We ran r2SCAN+U on Pt2CrO6 [P2_1/c] and found that its heat of formation is -1.17 eV per atom.
We ran DFT-r2SCAN on Ca2YbRuO6 [P2_1/c] and found that its heat of formation is -2.64 eV per atom.